Calculated properties

formula; case; functional; remark; average E_seg per solute atom with respect to the preferred site in bulk Mo, negative if bound [eV]
N solute at an asymmetric Σ75 (3 -4 0)/(2 -11 10) boundary (θ = 52.2°) in BCC Mo; energetically lowest configuration sampled, 5.37 solute atoms per square nanometre; RPBE; not checked against measurements; -1.78